Ge–O bond cleavage in GeH₂(SiH₃)-OH (a cluster model of SiGe) by H₃PO₄ in aqueous solution, 1 M etchant, 3 more waters treated explicitly, associative channel; r2SCAN-D4/SMD//B3LYP-D4 (remark: this method missed its lab check; the change with temperature is unreliable); per-bond log10 TST rate (rate in s⁻¹) for 1 M etchant at T = 80 °C: 5.1; per-bond log10 TST rate (rate in s⁻¹) for 1 M etchant at T = 160 °C: 4.9
ZnEt2 adsorbed on chlorinated rutile TiO2(110), with 2.6 terminal Cl and 2.6 bridging Cl per nm², coverage 0.87 per nm², reacted: split into Zn (on Cl and O) and C4H10 (unbound), 2 Zn-C bonds opened and 1 C-C bond formed; rev-vdW-DF2//r2SCAN+rVV10 (remark: not checked against measurements; electrons probably enter the slab's conduction band, so it's sensitive to the cell and method; depends on the slab's thickness; other products may be lower); adsorption energy with surface reaction, referenced to the gas-phase molecule (exothermic negative): -2.62 eV